Calculated properties

## Zn-Ni-Mn-Ga compound Zn4NiMnGa2 (P4/mmm, no. 123)
SevenNet-l3i5 (machine-learned potential) results
remark: not the ground state; without LO-TO splitting
maximum zone-center phonon frequency (no LO-TO splitting): 250 cm⁻¹